First-principles data

TaRh (Pmma, #51); r2SCAN-L (remark: doubtful: it includes the strain energy of another functional's geometry); E$_{form}$ -0.43 eV/atom
Fe3Cu4 (R3), +4.5% biaxial strain in the (10-10) plane, other dimensions held; HSE06 hybrid DFT; net magnetization 1.33 μB/atom
RbInP (C2/m, #12); r2SCAN meta-GGA; E$_{form}$ -0.52 eV/atom
YHf2NbO8 (I-4m2); DFT (PBEsol); E$_{form}$ -3.04 eV/atom
In3GaAs2Sb2 (Fmm2); DFT (PBEsol); average volume per atom 29.7 Å³ per atom
CN5NbTiW4 (Pm); HSEsol; density of states within about 0.4 eV of the Fermi energy 0.244 states/eV per atom
IrCuC4 (Cmmm); r2SCAN meta-GGA; mass density 7.760 g/cc; mean nearest-neighbour (NN) spacing 1.954 Å; lattice parameter along the a axis 6.516 Å; cell parameter along the b axis 6.530 Å; c 3.056 Å; average nearest-neighbor distance at the 3-coordinate C site 1.991 Å
Zr3SnN (Cmcm); DFT (PBEsol); mass density 7.538 g/cc; mean nearest-neighbour (NN) spacing 2.403 Å; lattice parameter along the a axis 3.423 Å; cell parameter along the b axis 11.69 Å; c 8.948 Å; average nearest-neighbor distance at the 2-coordinate Zr site 2.266 Å